crystal	system	functional	remark	result
amorphous InGaZnO4 of low density (5.24 g/cm³)	O atom (neighbours Ga at 1.87 Å (which has 4 O), Zn at 1.90 Å (4 O), Zn at 1.91 Å (4 O)), defect-free, quenched sample 4, 1 eV broadening, energy scale calibrated to ZnO's measured peak	LAK with a full core hole on r2SCAN geometries	such values missed their lab check; a learned potential made the glass	onset of the O K-edge absorption (where the cross-section reaches 0.25 Mb) 531.98 eV; centroid of the O K-edge absorption (over 528 to 548 eV) 538.56 eV; peak energy of the O K-edge absorption (1st of 4 peaks) 534.8 eV; peak energy of the O K-edge absorption (2nd of 4 peaks) 536.6 eV; peak energy of the O K-edge absorption (3rd of 4 peaks) 541.3 eV; peak energy of the O K-edge absorption (4th of 4 peaks) 547.1 eV
amorphous In-Ga mixed oxide with a molar In-to-Ga ratio of 1:1	O atom (neighbours Ga at 1.86 Å (which has 4 O), In at 2.12 Å (5 O), In at 2.24 Å (6 O), In at 2.59 Å (6 O)), defect-free, quenched sample 2, 1 eV broadening, energy scale calibrated to ZnO's measured peak	LAK with a full core hole on r2SCAN geometries	such values missed their lab check; a learned potential made the glass	onset of the O K-edge absorption (where the cross-section reaches 0.25 Mb) 531.97 eV; centroid of the O K-edge absorption (over 528 to 548 eV) 538.47 eV; peak energy of the O K-edge absorption (1st of 3 peaks) 533.3 eV; peak energy of the O K-edge absorption (2nd of 3 peaks) 535.8 eV; peak energy of the O K-edge absorption (3rd of 3 peaks) 537.5 eV